DFT results

PBE0-D3(BJ)//ωB97X-D3(BJ) run on gas-phase dissociation Si(NMe2)(OMe) → Si(NMe2) + OCH3 (remark: not checked against measurements) finished: bond dissociation energy at 0 K = 4.32 eV
CCSD(T)//ωB97X-D3(BJ) run on dissociation of TaI2 into TaI and I in the gas phase (remark: not checked against measurements; includes a large, rough spin-orbit shift; a ground state's spin is unsure) finished: bond dissociation energy at 0 K = 4.00 eV
ωB97M-V//ωB97X-D3(BJ) run on dissociation of Si(O)H into SiH and O in the gas phase (remark: not checked against measurements) finished: bond dissociation energy at 0 K = 5.97 eV
CCSD(T)//ωB97X-D3(BJ) run on the gas-phase dissociation AlCl3(PH3) → AlCl2(PH3) + Cl (remark: not checked against measurements) finished: bond dissociation energy at 0 K = 5.21 eV
B2GP-PLYP-D3(BJ)//ωB97X-D3(BJ) run on the gas-phase dissociation MgI(NH2) → MgI + NH2 (remark: not checked against measurements) finished: bond dissociation energy at 0 K = 3.44 eV
r2SCAN-D4//ωB97X-D3(BJ) run on gas-phase dissociation GaMe2(CF3) → GaMe(CF3) + CH3 (remark: not checked against measurements) finished: bond dissociation energy at 0 K = 3.01 eV
ωB97M-V//ωB97X-D3(BJ) run on gas-phase dissociation BCl3(py) → BCl2(py) + Cl, py: pyridine (remark: not checked against measurements) finished: bond dissociation energy at 0 K = 3.72 eV
CCSD(T)//ωB97X-D3(BJ) run on dissociation of MoClBr3 into MoBr3 and Cl in the gas phase (remark: not checked against measurements; some of this molecule's thresholds have a large triples correction) finished: bond dissociation energy at 0 K = 3.40 eV